- monoclinic K3TaNb2O9 [No. 8], (001) biaxial strain, ε = +3%: PBE0@PBE computed minimum vertical band gap 5.236 eV